According to r²SCAN+rVV10, trichloro(cyclopentadienyl)hafnium adsorbed on clean (110) surface of tungsten (A = 1.13 nm² per cell) (remark: the adsorbed molecule has a nearly broken bond) has a molecular adsorption energy (negative if bound) of -3.29 eV.

At the rev-vdW-DF2//r²SCAN+rVV10 level, MoCl5 adsorbed on a full inhibitor layer of trimethoxy(propyl)silane (bound by Si(nPr)(OMe)3 + H* → SiC5H13O2* + CH4O; 2.8 per nm²), less one molecule per cell, on amorphous SiO2 with 4.1 OH per nm² (1.45 nm² cell) (remark: not checked against measurements; one patch of a glass that a learned potential made; the slab has a lower form) shows a molecular adsorption energy (negative if bound) of -0.99 eV.

At the r²SCAN+rVV10 level, tricarbonyl(trimethylenemethane)ruthenium adsorbed on a full inhibitor layer of diethyl sulfide (bound by Et2S → C4H9S* + ½ H2; 2.7 per nm²), less one molecule per cell, on bare Cu(111) (1.48 nm² cell) (remark: not checked against measurements; the inhibitors move aside, over an unknown barrier) shows a molecular adsorption energy (negative if bound) of -0.88 eV.

At the r²SCAN+rVV10 level, bis(ethylcyclopentadienyl)ruthenium adsorbed on a full inhibitor layer of hexafluoroacetylacetone (enol) (bound by Hhfac + NH2* → C5HO2F6* + NH3; 1.7 per nm²), less one molecule per cell, on amorphous Si₃N₄ film surface with NH₂ and NH site densities of 4.3 and 4.3 nm⁻², respectively (A = 1.16 nm² per cell) (remark: not checked against measurements; one patch of a glass that a learned potential made; the slab has a lower form) shows a molecular adsorption energy (negative if bound) of -1.23 eV.

According to r²SCAN+rVV10, RuO4 adsorbed on a full inhibitor layer of benzotriazole (bound by benzotriazole → C6H4N3* + ½ H2; 5.0 per nm²), less one molecule per cell, on bare TiN(100) (1.78 nm² cell) (remark: not checked against measurements; it binds more strongly between the inhibitors; the adsorbed precursor is ionized, so this holds only at about one per cell) has a molecular adsorption energy (negative if bound) of -0.69 eV.

At the optB88-vdW//r²SCAN+rVV10 level, tetrakis(dimethylamido)hafnium adsorbed on a full inhibitor layer of butanethiol (bound by BuSH + OH* → C4H9S* + H2O; 3.3 per nm²) on amorphous HfO2 with 6.7 OH per nm² (1.19 nm² cell) (remark: not checked against measurements; one patch of a glass that a learned potential made) shows a molecular adsorption energy (negative if bound) of -1.14 eV.

According to RPBE//r²SCAN+rVV10, bis(cyclopentadienyl)cobalt adsorbed on clean (0001) surface of ruthenium (A = 1.01 nm² per cell) (remark: not checked against measurements) has a molecular adsorption energy (negative if bound) of 0.03 eV.

At the r²SCAN+rVV10 level, tetrakis(dimethylamido)molybdenum adsorbed on a full inhibitor layer of bis(dimethylamino)dimethylsilane (bound by SiMe2(NMe2)2 + H* → SiC4H12N* + C2H7N; 1.8 per nm²), less one molecule per cell, on amorphous Al2O3 with 7.2 OH per nm² (1.11 nm² cell) (remark: not checked against measurements; includes a rearrangement of the surface; its electronic state is in doubt; one patch of a glass that a learned potential made; the slab has a lower form) shows a molecular adsorption energy (negative if bound) of -1.49 eV.